First-principles data

[LDA] GeSb2S2Te2 (R3m, No. 160) (remark: without LO-TO splitting): top optical phonon = 239 cm⁻¹
[r²SCAN] TiSi (Cmmm), -3.6% uniaxial strain along [001], other dimensions held: density of states within about 0.2 eV of the Fermi level = 0.518 states/eV per atom, mean Fermi velocity = 4.980 10⁵ m/s
[PBE0@PBE] ordered In0.5Al0.5P0.5As0.5 (Pmm2, No. 25): calculated smallest direct gap = 2.259 eV
[PET-OMat-S (machine-learned potential)] ordered Ga0.75Al0.25As0.25P0.5Sb0.25 (Amm2, No. 38): energy of formation = -0.34 eV per atom